Calculated properties

methylated amorphous SiO2 (a model of SiOCH), with 2.8 Si-CH3 and 1.4 OH per nm², AsH3 adsorbed, 1.45 nm² cell / optB88-vdW//r2SCAN+rVV10 (remark: not checked against measurements; one patch of a glass that a learned potential made; the slab may have a lower form) / E_ads of the molecule (negative = bound) -0.46 eV